DFT results

Mo1 Nb1 S3 Se1 (Pm, no. 6) was studied in r²SCAN (remark: doubtful: it includes the strain energy of another functional's geometry), where its energy of formation equals -1.0 eV per atom.
The (100) facet of Au2 In1 Zn2 (I4/mmm, no. 139) (film thickness 9.2 Å) was studied in optB88-vdW, where its density of states within about 0.2 eV of the Fermi level equals 0.360 states/eV per atom.